Simulation summary

HISS gives Fe₄ZrSiGe (Cmmm) (remark: doubtful) an energy relative to the composition-weighted average of ZrFe₄Si₂ and ZrFe₄Ge₂ in their P42/mnm forms of 2.151 meV/atom.